Relaxed structures from a DFT study of a Si dangling bond (backed by three Si) near the interface of HfO2 on Si(001)

They can include metastable forms and reference structures, such as a clean host or a free molecule. Learned potentials proposed many of the starting structures, and made any amorphous part.

A reaction's end (FH5Hf39O91Si104), relaxed in r2SCAN:
240
Lattice="10.8885 0 0 0 10.8885 0 -0.3885 -0.5417 31.6355" pbc="T T T"
O 1.35 9.374 0.156
O 1.202 4.166 0.27
Si 7.654 8.398 0.385
Si 0.169 10.492 0.394
Si 5.381 10.728 0.426
Si 2.412 3.087 0.539
Si 10.875 5.204 0.64
Si 7.462 3.195 0.731
Si 5.841 4.986 0.719
Si 2.409 8.238 0.68
Si 1.241 1.331 1.671
Si 9.34 9.494 1.694
Si 6.55 1.357 1.841
Si 9.315 4.045 1.923
Si 3.984 4.123 1.92
Si 6.706 6.811 1.89
Si 3.943 9.521 1.872
Si 1.149 6.766 1.955
Si 8.028 0.003 3.106
Si 10.738 2.624 3.141
Si 2.563 0.037 3.166
Si 5.296 8.146 3.222
Si 10.643 8.171 3.195
Si 5.231 2.679 3.277
Si 2.597 5.465 3.261
Si 8.064 5.493 3.29
Si 9.367 1.327 4.537
Si 1.203 4.041 4.524
Si 1.169 9.547 4.51
Si 6.678 9.54 4.521
Si 3.885 1.339 4.62
Si 6.639 4.087 4.566
Si 3.922 6.83 4.614
Si 9.395 6.828 4.649
Si 5.304 -0.015 5.912
Si 10.714 -0.012 5.915
Si 2.538 2.722 5.946
Si 8.017 2.716 5.899
Si 5.281 5.442 5.943
Si 10.772 5.426 5.924
Si 2.53 8.198 5.91
Si 8.001 8.195 5.939
Si 1.174 1.358 7.28
Si 6.652 1.361 7.281
Si 3.914 4.084 7.306
Si 9.378 4.079 7.261
Si 1.217 6.807 7.299
Si 6.643 6.824 7.28
Si 3.918 9.532 7.265
Si 9.364 9.534 7.308
Si 2.565 0.014 8.615
Si 10.722 2.729 8.637
Si 8.024 5.459 8.606
Si 5.261 8.165 8.629
Si 8.004 0.007 8.665
Si 5.291 2.721 8.652
Si 2.573 5.455 8.677
Si 10.726 8.165 8.655
Si 3.898 1.365 10.005
Si 9.373 1.385 10.011
Si 1.19 4.081 10.014
Si 6.67 4.118 9.975
Si 3.951 6.809 10.036
Si 9.366 6.791 10.01
Si 1.226 9.541 9.984
Si 6.603 9.527 9.997
Si -0.113 0.037 11.338
Si 8.029 2.786 11.345
Si 7.945 8.128 11.331
Si 5.241 0.002 11.367
Si 2.558 2.737 11.384
Si 5.323 5.435 11.386
Si 10.732 5.438 11.386
Si 2.577 8.188 11.357
Si 6.587 1.467 12.624
Si 9.341 9.536 12.553
Si 3.945 4.083 12.743
Si 1.252 6.797 12.702
Si 1.212 1.395 12.782
Si 9.38 4.1 12.791
Si 6.653 6.773 12.803
Si 3.899 9.525 12.775
Si 8.007 0.095 13.802
Si 10.658 8.154 13.892
Si 5.273 2.724 14.141
Si 2.657 5.48 14.119
Si 5.248 8.132 14.128
Si 2.561 0.033 14.156
Si -0.104 2.791 14.18
Si 8.019 5.405 14.212
Si 6.706 9.641 15.14
Si 9.26 1.375 15.299
Si 1.082 9.469 15.276
Si 9.492 6.804 15.429
Si 3.972 1.323 15.584
Si 6.604 4.061 15.599
Si 1.332 4.159 15.558
Si 3.974 6.788 15.651
Si 8.122 8.38 16.422
Si 10.339 -0.254 16.527
Si 2.082 7.832 16.595
Si 0.417 5.998 16.732
Si 5.596 0.011 16.764
Si 7.703 2.345 16.784
Si 2.928 2.986 16.919
Si 5.168 5.228 17.119
O 9.192 9.524 17.179
O 6.665 1.159 17.313
O 7 7.657 17.3
O 4.052 4.045 17.569
O 2.425 8.876 17.872
O 10.654 0.414 18.001
H 8.402 2.897 17.974
O 5.125 9.909 17.986
O 2.378 2.335 18.317
O 0.172 5.561 18.336
H 1.651 9.322 18.287
O 5.789 5.753 18.54
H 1.16 5.973 18.843
Hf 6.048 7.983 19.058
F 2.109 6.501 19.18
Hf 9.264 10.245 19.299
O 7.787 8.962 19.41
Hf 0.995 1.428 19.498
O 4.076 7.861 19.628
Hf 3.675 9.894 19.635
O 1.628 10.332 19.623
O 10.548 2.858 19.756
O 8.567 6.113 19.775
O 8.083 0.884 19.877
O 4.336 1 19.931
O 5.993 2.995 20.022
Hf 10.061 4.84 20.066
Hf 3.969 3.084 20.225
O 10.166 8.74 20.267
Hf 6.814 4.94 20.448
O 2.471 4.396 20.55
O 5.509 9.696 20.594
O 10.463 0.386 20.786
Hf 6.242 0.809 20.776
O 8.496 3.769 20.751
O 6.575 7.129 20.799
O 4.794 5.03 21.022
Hf 3.257 6.522 21.036
O 2.082 1.886 21.113
Hf 8.435 7.874 21.19
Hf 9.182 1.964 21.42
Hf 0.867 9.557 21.497
O 0.378 5.264 21.55
O 1.506 7.644 21.645
O 2.972 10.01 21.609
O 7.632 9.861 21.871
O 7.283 1.887 22.193
O 4.088 2.813 22.259
Hf 1.673 3.753 22.329
O 4.376 7.596 22.282
O 9.138 6.292 22.369
O 6.873 4.919 22.497
O 5.243 0.385 22.649
O -0.221 2.795 22.561
Hf 3.212 0.796 22.734
Hf 5.658 8.988 22.7
O 10.122 8.695 22.816
O 3.027 5.402 22.917
Hf 0.155 6.75 23.01
Hf 4.999 4.51 23.216
O 1.063 -0.301 23.282
O 7.424 7.936 23.261
O 9.232 0.742 23.382
O 2.053 2.194 23.699
Hf 8.583 9.743 23.729
Hf 7.828 5.986 24.005
Hf 0.213 1.441 24.096
Hf 6.74 1.469 24.1
O 0.86 5.018 24.064
O 5.976 3.242 24.43
O 1.613 7.707 24.367
O 3.294 -0.311 24.491
O 5.723 5.969 24.512
O 6.679 10.34 24.473
O 4.971 8.55 24.733
O 9.919 6.636 24.828
Hf 2.617 5.979 24.938
O 3.647 4.218 25.077
O 8.547 4.399 25.197
Hf 1.657 9.549 25.282
O 0.248 2.836 25.538
O 5.087 1.312 25.562
O 7.989 1.505 25.746
O 8.889 9.596 25.708
O 0.725 0.374 25.807
Hf 10.513 4.78 25.763
O 7.65 7.009 25.846
Hf 4.798 10.24 25.87
Hf 5.675 7.227 26.099
Hf 4.378 2.98 26.391
O 1.408 5.639 26.537
O 3.66 6.804 26.486
Hf 9.404 7.749 26.574
Hf 7.788 3.28 26.829
O 0.353 8.672 26.754
O 3.069 9.448 26.789
O 5.927 4.183 26.892
O 6.233 9.172 27.042
Hf 8.01 -0.144 27.295
O 2.506 2.682 27.339
Hf 0.479 1.809 27.363
O 9.766 3.36 27.35
O 9.892 5.967 27.504
O 4.498 0.311 27.923
O 9.818 0.476 27.863
O 7.089 1.692 27.992
Hf 2.316 6.65 28.107
O 6.117 6.72 28.119
O 8.891 8.876 28.217
O 1.436 0.202 28.548
O 7.822 4.312 28.734
O 3.666 5.285 28.686
Hf -0.068 9.704 28.692
O 4.729 2.944 28.766
Hf 3.133 9.911 28.796
Hf 5.851 4.877 28.878
Hf 10.078 4.604 29.016
O 1.653 8.446 29.007
O 0.525 2.959 29.092
O 6.947 -0.446 29.173
Hf 2.503 3.611 29.15
O 1.189 5.352 29.174
Hf 6.391 8.473 29.171
Hf 5.632 1.156 29.26
O 4.413 8.463 29.271
O 7.51 7.368 30.498
O 10.208 10.238 30.514
O 4.45 -0.008 30.653
O 2.78 2.432 30.741
O 5.371 4.872 30.798
H 7.286 2.314 30.889
O 9.769 5.119 30.907
H 2.673 7.014 31.163
O 6.114 9.041 31.59

A reaction's end (FH5Hf39O91Si104), relaxed in r2SCAN:
240
Lattice="10.8885 0 0 0 10.8885 0 -0.3885 -0.5417 31.6355" pbc="T T T"
O 1.341 9.36 0.158
O 1.197 4.155 0.267
Si 7.647 8.387 0.382
Si 0.165 10.483 0.398
Si 5.369 10.714 0.429
Si 2.411 3.079 0.532
Si 10.873 5.195 0.643
Si 7.451 3.186 0.725
Si 5.832 4.979 0.715
Si 2.4 8.224 0.681
Si 1.24 1.321 1.667
Si 9.332 9.483 1.69
Si 6.543 1.345 1.835
Si 9.308 4.032 1.916
Si 3.979 4.112 1.919
Si 6.7 6.8 1.888
Si 3.935 9.505 1.874
Si 1.144 6.754 1.959
Si 8.02 -0.011 3.102
Si 10.732 2.611 3.135
Si 2.556 0.024 3.164
Si 5.289 8.131 3.221
Si 10.634 8.158 3.193
Si 5.223 2.666 3.273
Si 2.591 5.451 3.262
Si 8.056 5.478 3.285
Si 9.361 1.312 4.532
Si 1.195 4.025 4.52
Si 1.161 9.533 4.507
Si 6.671 9.525 4.518
Si 3.879 1.325 4.616
Si 6.632 4.072 4.563
Si 3.916 6.814 4.614
Si 9.387 6.813 4.644
Si 5.295 -0.031 5.907
Si 10.705 -0.028 5.912
Si 2.53 2.705 5.942
Si 8.009 2.699 5.894
Si 5.273 5.425 5.941
Si 10.762 5.409 5.918
Si 2.522 8.181 5.907
Si 7.992 8.178 5.934
Si 1.166 1.341 7.277
Si 6.644 1.343 7.276
Si 3.905 4.066 7.302
Si 9.37 4.063 7.255
Si 1.206 6.788 7.293
Si 6.636 6.807 7.277
Si 3.911 9.515 7.26
Si 9.356 9.515 7.303
Si 2.555 -0.008 8.61
Si 5.281 2.7 8.647
Si 10.713 2.713 8.631
Si 8.014 5.44 8.602
Si 5.253 8.148 8.625
Si 7.994 -0.012 8.659
Si 2.56 5.435 8.67
Si 10.716 8.142 8.65
Si 3.89 1.34 9.999
Si 9.363 1.367 9.999
Si 1.18 4.06 10.013
Si 6.66 4.097 9.968
Si 3.937 6.79 10.023
Si 9.355 6.769 10.008
Si 1.216 9.517 9.977
Si 6.597 9.507 9.996
Si -0.127 0.014 11.322
Si 8.02 2.764 11.337
Si 7.936 8.105 11.331
Si 5.234 -0.019 11.366
Si 2.545 2.705 11.377
Si 5.304 5.415 11.369
Si 10.72 5.417 11.386
Si 2.568 8.164 11.351
Si 9.335 9.52 12.549
Si 6.583 1.447 12.62
Si 3.934 4.056 12.724
Si 1.24 6.778 12.7
Si 1.196 1.358 12.771
Si 9.367 4.073 12.787
Si 6.627 6.749 12.79
Si 3.891 9.5 12.771
Si 7.993 0.068 13.804
Si 10.659 8.152 13.893
Si 2.552 0.003 14.15
Si 5.27 2.713 14.128
Si 2.637 5.436 14.101
Si 5.23 8.104 14.131
Si -0.12 2.747 14.169
Si 7.99 5.385 14.19
Si 6.692 9.614 15.146
Si 9.252 1.337 15.305
Si 1.091 9.449 15.312
Si 9.467 6.785 15.38
Si 1.316 4.106 15.537
Si 3.966 1.31 15.555
Si 6.593 4.044 15.602
Si 3.944 6.739 15.635
Si 8.126 8.36 16.42
Si 10.345 -0.279 16.549
Si 1.98 7.676 16.542
Si 5.568 0.002 16.748
Si 0.311 5.884 16.711
Si 7.691 2.318 16.781
Si 2.923 2.953 16.904
Si 5.143 5.21 17.12
O 9.2 9.492 17.189
O 6.641 1.138 17.315
O 7.001 7.663 17.317
O 4.045 4.007 17.578
F 2.181 8.487 17.945
O 10.639 0.409 18.017
H 8.388 2.865 17.972
O 5.04 9.914 17.967
O -0.107 5.443 18.216
O 2.379 2.281 18.294
O 5.753 5.769 18.533
Hf 6.026 8.023 19.047
O 2.318 6.218 19.133
H 1.491 6.707 19.08
Hf 9.273 10.23 19.311
O 7.765 8.982 19.42
Hf 1.009 1.401 19.499
H 2.097 5.286 19.456
O 4.047 7.976 19.646
O 1.676 10.332 19.622
Hf 3.684 9.983 19.699
O 10.557 2.83 19.804
O 8.552 6.145 19.842
O 8.104 0.894 19.875
O 4.375 1.044 19.931
O 6.006 3.021 20.034
Hf 10.069 4.844 19.994
Hf 3.984 3.071 20.215
O 10.156 8.726 20.292
Hf 6.807 4.965 20.441
O 2.373 4.243 20.47
O 5.533 9.764 20.631
O 8.487 3.777 20.696
O 10.469 0.367 20.797
Hf 6.286 0.859 20.785
O 6.532 7.144 20.773
O 4.746 5.054 21.005
Hf 3.365 6.663 21.136
O 2.07 1.811 21.151
Hf 8.41 7.854 21.186
Hf 9.212 1.997 21.397
O 0.381 5.292 21.507
Hf 0.884 9.588 21.493
O 1.534 7.662 21.61
O 2.999 10.032 21.658
O 7.648 9.906 21.893
O 7.32 1.926 22.202
O 4.053 2.849 22.248
Hf 1.651 3.755 22.312
O 9.142 6.313 22.405
O 4.435 7.692 22.351
O 6.858 4.95 22.485
O -0.223 2.82 22.581
O 5.258 0.461 22.671
Hf 3.208 0.833 22.769
O 10.168 8.713 22.833
Hf 5.72 9.126 22.755
O 3.019 5.427 22.9
Hf 0.165 6.758 22.991
Hf 4.993 4.521 23.218
O 1.081 -0.277 23.294
O 7.438 7.963 23.251
O 9.244 0.762 23.405
O 2.051 2.233 23.72
Hf 8.637 9.755 23.728
Hf 7.829 6.005 24.011
Hf 0.218 1.458 24.112
Hf 6.778 1.484 24.107
O 0.856 5.032 24.054
O 5.96 3.241 24.408
O 1.631 7.724 24.353
O 6.7 10.351 24.444
O 3.303 -0.272 24.527
O 5.72 5.986 24.512
O 9.932 6.653 24.834
O 4.988 8.594 24.766
Hf 2.612 5.989 24.938
O 3.655 4.237 25.072
O 8.54 4.414 25.208
Hf 1.664 9.562 25.288
O 5.134 1.325 25.608
O 0.248 2.852 25.551
O 8.89 9.616 25.716
O 0.729 0.386 25.817
O 8 1.516 25.769
Hf 10.512 4.798 25.764
O 7.652 7.036 25.838
Hf 4.787 10.265 25.918
Hf 5.676 7.247 26.097
Hf 4.388 2.998 26.392
O 1.409 5.654 26.537
O 3.658 6.824 26.478
Hf 9.41 7.765 26.573
O 0.361 8.683 26.753
O 3.064 9.468 26.812
Hf 7.8 3.289 26.853
O 5.939 4.193 26.891
O 6.248 9.198 27.06
Hf 8.015 -0.134 27.315
O 2.516 2.695 27.339
Hf 0.485 1.822 27.374
O 9.775 3.379 27.363
O 9.893 5.984 27.507
O 9.824 0.493 27.875
O 4.497 0.319 27.953
O 7.098 1.702 28.018
Hf 2.327 6.673 28.106
O 6.123 6.735 28.114
O 8.9 8.892 28.221
O 1.439 0.217 28.563
O 7.824 4.326 28.744
O 3.675 5.298 28.673
Hf -0.064 9.715 28.697
O 4.737 2.956 28.765
Hf 3.131 9.926 28.832
Hf 5.856 4.893 28.879
Hf 10.096 4.626 29.021
O 1.65 8.459 29.018
O 0.539 2.977 29.097
Hf 2.516 3.626 29.149
O 6.946 -0.436 29.198
O 1.201 5.372 29.174
Hf 6.383 8.483 29.179
Hf 5.639 1.17 29.281
O 4.402 8.452 29.262
O 7.503 7.36 30.494
O 10.207 10.239 30.519
O 4.431 -0.025 30.655
O 2.787 2.436 30.737
O 5.359 4.874 30.795
H 7.274 2.305 30.881
O 9.773 5.126 30.912
H 2.665 7.002 31.164
O 6.101 9.027 31.584

A reaction's end (FH5Hf39O91Si104), relaxed in r2SCAN:
240
Lattice="10.8885 0 0 0 10.8885 0 -0.3885 -0.5417 31.6355" pbc="T T T"
O 1.314 9.352 0.15
O 1.18 4.147 0.266
Si 7.618 8.361 0.387
Si 0.138 10.475 0.405
Si 5.333 10.684 0.427
Si 2.376 3.055 0.558
Si 10.847 5.178 0.649
Si 7.43 3.168 0.728
Si 5.814 4.96 0.722
Si 2.37 8.215 0.679
Si 1.208 1.306 1.686
Si 9.304 9.469 1.688
Si 6.514 1.325 1.825
Si 9.286 4.016 1.923
Si 3.955 4.101 1.921
Si 6.676 6.783 1.897
Si 3.903 9.49 1.879
Si 1.117 6.743 1.956
Si 7.995 -0.02 3.098
Si 10.707 2.602 3.146
Si 2.534 0.014 3.172
Si 5.266 8.121 3.222
Si 10.611 8.151 3.191
Si 5.204 2.654 3.269
Si 2.57 5.446 3.26
Si 8.039 5.467 3.29
Si 9.333 1.304 4.532
Si 1.176 4.021 4.52
Si 1.138 9.525 4.508
Si 6.649 9.519 4.515
Si 3.86 1.319 4.617
Si 6.612 4.062 4.56
Si 3.894 6.808 4.613
Si 9.368 6.807 4.646
Si 5.279 -0.034 5.906
Si 10.684 -0.03 5.908
Si 2.513 2.704 5.939
Si 7.991 2.696 5.893
Si 5.257 5.421 5.935
Si 10.749 5.409 5.917
Si 2.505 8.18 5.904
Si 7.974 8.178 5.93
Si 9.355 4.062 7.25
Si 1.148 1.341 7.27
Si 6.627 1.343 7.272
Si 3.889 4.067 7.296
Si 1.193 6.79 7.29
Si 6.62 6.804 7.269
Si 3.894 9.514 7.257
Si 9.334 9.52 7.298
Si 2.541 -0.002 8.603
Si 5.268 2.705 8.638
Si 10.7 2.715 8.626
Si 8.006 5.445 8.593
Si 5.241 8.148 8.618
Si 10.701 8.153 8.635
Si 7.979 -0.004 8.659
Si 2.552 5.441 8.665
Si 3.876 1.35 9.988
Si 9.348 1.377 10.001
Si 1.169 4.068 9.999
Si 6.652 4.102 9.954
Si 3.931 6.794 10.023
Si 9.348 6.783 9.992
Si 1.195 9.527 9.964
Si 6.581 9.511 9.987
Si -0.138 0.025 11.32
Si 8.009 2.785 11.335
Si 7.934 8.118 11.318
Si 2.546 8.173 11.331
Si 5.217 -0.013 11.351
Si 2.538 2.722 11.365
Si 5.313 5.419 11.363
Si 10.719 5.437 11.364
Si 9.33 9.524 12.549
Si 6.573 1.447 12.603
Si 3.938 4.063 12.713
Si 1.242 6.78 12.691
Si 3.852 9.519 12.745
Si 1.183 1.386 12.758
Si 9.36 4.121 12.768
Si 6.642 6.758 12.778
Si 7.991 0.085 13.794
Si 10.661 8.147 13.885
Si 2.518 0.02 14.141
Si 5.254 2.698 14.114
Si -0.123 2.806 14.134
Si 2.663 5.456 14.093
Si 5.207 8.112 14.063
Si 8.023 5.432 14.215
Si 6.628 9.624 15.077
Si 9.251 1.405 15.257
Si 1.058 9.465 15.297
Si 6.604 4.032 15.55
Si 1.325 4.138 15.514
Si 9.504 6.839 15.451
Si 3.939 1.303 15.562
Si 3.985 6.779 15.617
Si 8.084 8.445 16.367
Si 10.296 -0.218 16.497
Si 2.089 7.798 16.568
Si 5.541 -0.026 16.74
Si 0.473 5.983 16.71
Si 7.664 2.305 16.755
Si 2.917 2.976 16.896
O 8.945 9.769 17.046
Si 5.182 5.192 17.056
O 6.603 1.133 17.277
O 7.034 7.688 17.322
O 4.039 4.05 17.515
O -0.202 0.44 17.961
H 8.344 2.853 17.954
O 2.322 8.656 18.002
O 5.063 9.859 17.969
O 0.258 5.467 18.234
O 2.438 2.336 18.34
F 10.653 8.6 18.32
H 1.407 8.841 18.33
O 5.846 5.667 18.483
Hf 6.064 7.946 19.04
H 9.629 7.128 19.054
Hf 9.396 10.105 19.261
Hf 1.022 1.361 19.451
O 7.81 8.945 19.461
O 4.038 7.705 19.627
Hf 3.657 9.822 19.649
O 10.613 2.846 19.711
O 9.198 6.552 19.708
O 1.652 10.311 19.723
O 8.132 0.809 19.816
O 4.331 0.909 19.944
Hf 10.359 4.86 19.934
O 5.931 2.895 20.001
Hf 3.885 3.026 20.215
Hf 6.696 4.793 20.407
O 8.572 3.969 20.489
O 2.425 4.461 20.495
O 6.756 6.885 20.591
O 5.511 9.578 20.585
Hf 6.291 0.728 20.73
O 10.061 8.873 20.683
O 10.498 0.45 20.765
O 4.76 4.947 21.037
O 2.108 1.911 21.083
Hf 9.201 2.062 21.208
Hf 3.33 6.544 21.172
Hf 8.36 7.92 21.292
O 0.377 5.264 21.621
O 1.536 7.631 21.633
Hf 0.905 9.582 21.578
O 3.064 9.961 21.676
O 7.534 9.895 21.973
O 7.356 1.911 22.082
O 4.04 2.815 22.266
Hf 1.668 3.756 22.335
O 4.539 7.519 22.31
O 9.121 6.36 22.422
O -0.263 2.773 22.516
O 6.88 4.892 22.459
O 5.279 0.444 22.632
Hf 3.212 0.82 22.752
Hf 5.617 9.102 22.815
O 3.042 5.365 22.966
Hf 0.153 6.752 23.071
O 10.228 8.737 23.143
Hf 5.028 4.454 23.247
O 1.123 -0.216 23.26
O 7.356 7.933 23.265
O 9.145 0.725 23.515
O 2.019 2.216 23.696
Hf 8.584 9.718 23.821
Hf 6.837 1.442 24.023
Hf 7.812 5.957 24.013
Hf 0.162 1.454 24.081
O 0.859 4.996 24.099
O 6.112 3.205 24.336
O 1.676 7.668 24.39
O 3.31 -0.302 24.497
O 5.721 5.931 24.533
O 6.602 10.329 24.509
O 4.921 8.538 24.773
O 9.919 6.592 24.875
Hf 2.622 5.909 24.99
O 3.692 4.155 25.123
O 8.528 4.382 25.216
Hf 1.647 9.53 25.297
O 0.216 2.813 25.542
O 5.086 1.349 25.57
O 0.69 0.355 25.787
O 7.94 1.454 25.805
Hf 10.493 4.759 25.796
O 7.634 7.011 25.835
O 8.799 9.578 25.788
Hf 4.798 10.27 25.897
Hf 5.655 7.215 26.112
Hf 4.314 2.91 26.497
O 3.652 6.769 26.524
O 1.4 5.597 26.581
Hf 9.383 7.726 26.608
O 0.32 8.668 26.736
Hf 7.754 3.235 26.826
O 3.044 9.453 26.792
O 5.896 4.114 26.906
O 6.197 9.151 27.075
Hf 7.977 -0.164 27.361
Hf 0.435 1.777 27.369
O 2.443 2.649 27.387
O 9.735 3.332 27.357
O 9.867 5.946 27.532
O 4.476 0.312 27.934
O 9.795 0.45 27.892
O 7.078 1.674 28.068
O 6.098 6.684 28.121
Hf 2.311 6.618 28.15
O 8.886 8.841 28.263
O 1.411 0.178 28.551
O 7.801 4.288 28.742
O 3.637 5.233 28.714
Hf -0.093 9.678 28.72
O 4.692 2.907 28.797
Hf 3.103 9.894 28.803
Hf 5.831 4.84 28.884
Hf 10.027 4.574 29.035
O 1.618 8.427 29.008
O 0.468 2.928 29.114
O 6.899 -0.489 29.215
Hf 2.435 3.585 29.198
O 1.157 5.328 29.208
Hf 6.33 8.432 29.193
Hf 5.609 1.133 29.305
O 4.347 8.398 29.253
O 7.469 7.327 30.501
O 10.181 10.244 30.528
O 4.391 -0.072 30.645
O 2.744 2.381 30.76
O 5.359 4.853 30.802
H 7.252 2.297 30.882
O 9.73 5.098 30.923
H 2.638 6.995 31.161
O 6.058 8.988 31.582

A reaction's end (FH5Hf39O91Si104), relaxed in r2SCAN:
240
Lattice="10.8885 0 0 0 10.8885 0 -0.3885 -0.5417 31.6355" pbc="T T T"
O 1.33 9.36 0.157
O 1.189 4.159 0.271
Si 7.643 8.391 0.385
Si 0.157 10.487 0.397
Si 5.366 10.719 0.422
Si 2.4 3.081 0.539
Si 10.864 5.199 0.643
Si 7.445 3.189 0.727
Si 5.826 4.982 0.718
Si 2.393 8.228 0.678
Si 1.229 1.324 1.669
Si 9.325 9.488 1.691
Si 6.535 1.349 1.835
Si 9.3 4.037 1.917
Si 3.97 4.117 1.919
Si 6.692 6.805 1.889
Si 3.928 9.512 1.867
Si 1.136 6.759 1.957
Si 8.012 -0.005 3.101
Si 10.723 2.615 3.135
Si 2.549 0.028 3.161
Si 5.279 8.138 3.217
Si 10.626 8.164 3.191
Si 5.215 2.671 3.271
Si 2.582 5.456 3.26
Si 8.048 5.484 3.285
Si 9.35 1.318 4.53
Si 1.186 4.031 4.518
Si 1.153 9.539 4.503
Si 6.661 9.531 4.515
Si 3.869 1.331 4.613
Si 6.623 4.079 4.559
Si 3.906 6.822 4.609
Si 9.378 6.819 4.643
Si 5.285 -0.025 5.903
Si 10.696 -0.022 5.907
Si 2.52 2.711 5.938
Si 7.999 2.706 5.89
Si 5.263 5.433 5.935
Si 10.753 5.415 5.914
Si 2.512 8.188 5.901
Si 7.982 8.185 5.931
Si 1.155 1.349 7.272
Si 6.633 1.351 7.27
Si 3.895 4.074 7.295
Si 9.359 4.07 7.25
Si 1.197 6.796 7.286
Si 6.624 6.814 7.272
Si 3.898 9.522 7.254
Si 9.346 9.523 7.298
Si 2.544 -0.001 8.603
Si 5.271 2.709 8.64
Si 10.701 2.719 8.626
Si 8.004 5.447 8.595
Si 5.239 8.156 8.618
Si 10.705 8.15 8.642
Si 7.983 -0.003 8.652
Si 2.55 5.444 8.662
Si 3.879 1.349 9.988
Si 9.35 1.375 9.996
Si 1.168 4.072 10.001
Si 6.65 4.105 9.961
Si 3.925 6.798 10.018
Si 9.344 6.779 9.998
Si 1.203 9.525 9.97
Si 6.582 9.517 9.984
Si 10.747 0.019 11.317
Si 8.007 2.773 11.333
Si 7.921 8.115 11.315
Si 2.553 8.173 11.345
Si 5.223 -0.007 11.356
Si 2.534 2.718 11.361
Si 5.296 5.424 11.361
Si 10.707 5.426 11.376
Si 9.312 9.526 12.539
Si 6.569 1.457 12.618
Si 3.924 4.062 12.709
Si 1.223 6.786 12.692
Si 1.183 1.375 12.754
Si 9.356 4.084 12.78
Si 6.621 6.76 12.778
Si 3.881 9.511 12.756
Si 7.98 0.078 13.801
Si 10.626 8.149 13.883
Si 2.546 0.027 14.124
Si 5.253 2.724 14.125
Si 2.628 5.44 14.083
Si 5.225 8.119 14.112
Si -0.132 2.757 14.159
Si 7.98 5.395 14.185
Si 6.676 9.628 15.143
Si 9.234 1.355 15.3
Si 1.051 9.496 15.257
Si 9.44 6.792 15.401
Si 1.309 4.112 15.522
Si 3.946 1.321 15.553
Si 6.578 4.062 15.593
Si 3.942 6.752 15.604
Si 1.95 7.708 16.415
Si 8.101 8.379 16.428
Si 10.325 -0.258 16.545
Si 5.547 0.015 16.746
Si 0.321 5.899 16.694
Si 7.67 2.335 16.775
Si 2.913 2.968 16.906
Si 5.138 5.228 17.118
O 9.186 9.51 17.184
O 6.624 1.153 17.306
O 6.97 7.685 17.32
O 4.053 4.013 17.538
F 2.156 8.482 17.862
O 10.643 0.414 18.013
H 8.372 2.88 17.966
O 5.015 9.933 17.963
O 2.372 2.324 18.309
O 0.075 5.47 18.255
O 5.745 5.774 18.535
H 2.474 7.11 18.7
H 1.665 5.758 18.884
O 2.525 6.202 19.034
Hf 6.015 8.023 19.069
Hf 9.273 10.235 19.311
O 7.772 8.978 19.414
Hf 1.02 1.402 19.505
O 4.016 7.972 19.638
O 1.682 10.326 19.617
Hf 3.69 9.992 19.714
O 10.578 2.84 19.796
O 8.586 6.138 19.818
O 8.106 0.893 19.878
O 4.367 1.05 19.963
O 6.01 3.015 20.036
Hf 10.102 4.851 20
Hf 3.979 3.106 20.266
O 10.16 8.736 20.293
Hf 6.834 4.952 20.451
O 2.456 4.369 20.607
O 5.541 9.743 20.614
O 8.515 3.778 20.7
O 10.485 0.374 20.797
Hf 6.281 0.857 20.792
O 6.558 7.132 20.772
O 4.805 5.03 21.045
O 2.098 1.871 21.137
Hf 3.311 6.536 21.105
Hf 8.426 7.863 21.187
Hf 9.217 1.993 21.402
O 0.36 5.273 21.544
Hf 0.888 9.567 21.496
O 1.528 7.637 21.609
O 2.997 10.032 21.666
O 7.651 9.884 21.889
O 7.323 1.923 22.199
O 4.112 2.819 22.29
O 4.427 7.632 22.295
Hf 1.652 3.763 22.358
O 9.143 6.322 22.406
O 6.894 4.938 22.497
O -0.222 2.803 22.591
O 5.272 0.423 22.67
Hf 5.69 9.054 22.733
Hf 3.229 0.831 22.771
O 10.162 8.708 22.834
O 3.05 5.416 22.943
Hf 0.166 6.758 23.006
Hf 5.029 4.509 23.243
O 1.073 -0.293 23.296
O 7.428 7.952 23.259
O 9.236 0.749 23.405
O 2.055 2.212 23.725
Hf 8.617 9.743 23.733
Hf 7.843 6.002 24.017
Hf 0.215 1.439 24.115
Hf 6.782 1.475 24.103
O 0.87 5.028 24.07
O 6.036 3.255 24.436
O 1.638 7.713 24.362
O 3.304 -0.284 24.517
O 5.735 5.983 24.523
O 6.697 10.346 24.479
O 4.978 8.574 24.749
O 9.94 6.647 24.841
Hf 2.631 5.984 24.955
O 3.673 4.221 25.097
O 8.558 4.415 25.212
Hf 1.669 9.554 25.289
O 5.113 1.333 25.572
O 0.253 2.842 25.551
O 8.902 9.607 25.719
O 0.734 0.377 25.823
O 8.011 1.507 25.766
Hf 10.522 4.789 25.774
O 7.66 7.034 25.849
Hf 4.806 10.263 25.89
Hf 5.683 7.246 26.104
Hf 4.38 2.979 26.423
O 1.419 5.645 26.548
O 3.669 6.819 26.495
Hf 9.418 7.759 26.581
Hf 7.792 3.287 26.832
O 0.369 8.676 26.761
O 3.078 9.462 26.802
O 5.931 4.187 26.905
O 6.245 9.189 27.056
Hf 8.02 -0.138 27.306
Hf 0.481 1.817 27.376
O 2.508 2.69 27.355
O 9.769 3.369 27.361
O 9.899 5.976 27.512
O 4.503 0.329 27.932
O 9.825 0.485 27.877
O 7.092 1.699 28.003
Hf 2.326 6.665 28.119
O 6.126 6.73 28.12
O 8.903 8.885 28.225
O 1.442 0.212 28.563
O 7.826 4.321 28.74
O 3.672 5.293 28.689
Hf -0.06 9.711 28.701
O 4.733 2.951 28.777
Hf 3.138 9.925 28.809
Hf 5.859 4.889 28.883
Hf 10.081 4.615 29.022
O 1.659 8.459 29.021
O 0.528 2.972 29.102
O 6.951 -0.439 29.19
Hf 2.504 3.625 29.163
O 1.195 5.366 29.185
Hf 6.388 8.481 29.177
Hf 5.643 1.165 29.273
O 4.41 8.459 29.266
O 7.503 7.361 30.499
O 10.201 10.245 30.518
O 4.436 -0.018 30.648
O 2.777 2.433 30.746
O 5.361 4.876 30.8
H 7.268 2.31 30.883
O 9.762 5.126 30.913
H 2.657 7.003 31.163
O 6.101 9.032 31.586
